DFT results

We ran DD-PBE0 on HSE06 geometries on a Cd–Fe defect pair (Cd_Ga–Fe_Ga) in alpha-gallium mononitride (charge 0, spin 2, about C1 symmetry, nucleus: Ga with 4 N at 1.93 to 1.99 Å, 3.17 Å from the atom with the most spin) and found that its nuclear quadrupole coupling constant (NQCC) of gallium-69 is 14.4 MHz and its N↑ − N↓ in the atom's Voronoi cell is 0.005 electrons.